- Zr3SiO8 in I-42m: r²SCAN, of the electrons alone, at long wavelengths index of refraction 2.149, birefringence Δn 0.069
- Ag10Te4Br3 in Cmcm: r²SCAN, of the electrons alone index of refraction 3.093, birefringence Δn 0.032